| formula | space group | system | method | result |
|---|---|---|---|---|
| Li-Rh-Sn compound LiRhSn4 | No. 140 | - | PBE | net magnetic moment μ 0.00 μ_B/atom |
| InNbI6 | R-3 | - | HSE06 | calculated E_gap 0.74 eV |
| MgSnO2(OH)2 | No. 4 | - | r2SCAN+rVV10 | volume per atom 8.9 Å³/atom |
| Mg2SnS4 | I-42m | - | a fit to the RPA's screening (on r2SCAN's bands) | range-separation parameter 1.18 Å⁻¹ |
| Co2Ni2P (cobalt nickel phosphide) | No. 129 | - | r2SCAN | crystal density 7.87 g/cm³; E_compound − E_competing phases 155 meV per atom; crystal binding energy relative to isolated atoms 4.60 eV atom⁻¹; DOS at the Fermi level 0.90 per eV per atom |
| Sr7S2Br10 | Pm | - | r2SCAN | crystal density 4.26 g/cm³; crystal binding energy relative to isolated atoms 4.04 eV atom⁻¹ |
| Co-Ni-In compound CoNi14In7 | No. 38 | compare: mixture | PBEsol against the same mixture relaxed again | E(compound) − E(competing-phase mixture) in PBEsol 41 meV per atom |
| GeTa2MoO10 | No. 8 | - | r2SCAN | calculated smallest valence-to-conduction band separation at the same k-point 3.23 eV |
| Mn-Co-Pt-Al compound MnCoPtAl | No. 216 | - | r2SCAN | crystal density 10.54 g/cm³; crystal binding energy relative to isolated atoms 5.02 eV atom⁻¹; DOS at the Fermi level 0.211 per eV per atom |
| Y7Ni8Zn14 | Fm-3m | - | r2SCAN | calculated E_gap 0.00 eV |
| LiGaSi (lithium gallium silicide) | No. 186 | - | r2SCAN | crystal density 3.59 g/cm³; crystal binding energy relative to isolated atoms 3.27 eV atom⁻¹; DOS at the Fermi level 0.016 per eV per atom |
| Gd-Pt-Cd compound GdPt2Cd7 | No. 47 | - | r2SCAN | formation energy from the elements -0.28 eV atom⁻¹ |
| Fe3Sn2Sb | P6/mmm | - | PBE | volume per atom 18.3 Å³/atom |
| V2ReIr | Fm-3m | - | r2SCAN | calculated E_gap 0.00 eV |
| Na2ZnTiO4 | C2 | - | r2SCAN | formation energy from the elements -2.38 eV atom⁻¹ |
| RbBaIrH6 | F-43m | - | r2SCAN | formation energy from the elements -0.62 eV atom⁻¹ |
| α-BaCu2S2 | - | - | PBE | crystal density 5.58 g/cm³; E_compound − E_competing phases -5 meV per atom; crystal binding energy relative to isolated atoms 3.97 eV atom⁻¹ |
| Ba2ZrS4 (barium zirconium sulfide) | No. 139 | - | HSE06 | calculated E_gap 1.36 eV |
| ZnAl2Te4 (zinc aluminum telluride) | No. 12 | - | DD-r2SCANH with spin-orbit coupling | bandgap difference (lowest direct − fundamental, DD-r2SCANH) 0.07 eV |
| UHf2ZrN4 (uranium hafnium zirconium nitride) | No. 166 | ion: Cu, by: interstitial | the learned potential PET-OMat (on structures that it relaxed and DFT didn't) | Cu interstitial migration barrier (MLIP) 0.44 eV; ML-potential 3D percolation barrier for interstitial Cu migration 1.04 eV |
| TlSrCl3 (thallium strontium chloride) | No. 62 | - | HSE06 | calculated E_gap 5.22 eV |
| LaScOSe2 | No. 62 | - | r2SCAN+rVV10 | formation energy from the elements -2.78 eV atom⁻¹ |
| β-tridymite-type BeF2 | P63/mmc | temperature: 800 | PET-MAD, by heating in classical dynamics | first structural phase transition temperature (change in average-structure symmetry, MD with a universal MLIP) 175 K |
| BaSrTi2Se6 | C2 | - | r2SCAN | formation energy from the elements -1.69 eV atom⁻¹ |
| NiRhF7 (nickel rhodium fluoride) | No. 12 | - | r2SCAN+U | maximum magnetic moment on an individual atom 1.68 Bohr magnetons; magnetization 0.00 T; min(E_non-FM) − EFM -11 meV per magnetic atom |
| Rb2AuInI6 (rubidium gold indium iodide) | No. 8 | - | r2SCAN+rVV10 | net magnetic moment μ 0.00 μ_B/atom |
| epsilon-Cu3Sb | - | - | r2SCAN | net magnetic moment μ 0.00 μ_B/atom |
| MgAg4Al3 | Im-3m | - | r2SCAN | incompressibility 96 GPa |
| LiFe3O4 (lithium iron oxide) | No. 59 | - | r2SCAN+U | crystal density 4.47 g/cm³; E_compound − E_competing phases 34 meV per atom |
| Ag2RuSbO6 | No. 6 | - | r2SCAN | formation energy from the elements -0.96 eV atom⁻¹ |
| Zr2IBrCl2 | P-1 | - | r2SCAN+rVV10 | net magnetic moment μ 0.00 μ_B/atom |
| Th2SbTe | No. 225 | - | r2SCAN | volume per atom 28.8 Å³/atom |